Simulation summary

ZrB2 in P6/mmm, dissolved V, rich limits set by the pure elements or spontaneous vacancies, ignoring other compounds; optB86b-vdW on r2SCAN geometries (remark: the same calculation in r2SCAN missed its lab check; may not be converged with the cell's size; this route is in doubt); equilibrium activation energy of diffusion by Zr vacancies, from its most stable site (Zr-rich): 10.59 eV; equilibrium activation energy of diffusion by Zr vacancies, from its most stable site (B-rich): 7.43 eV
In<sub>2</sub>O<sub>3</sub> in the amorphous phase, In atom (bonded to 4 O at 2.04 to 2.12 Å) (the higher in coupling of 2 such), quenched sample no. 7, free of defects; HSE06 on r2SCAN geometries (remark: such values missed their lab check, which had only other elements; a learned potential made the glass); quadrupole coupling C_Q of ¹¹⁵In: 272 MHz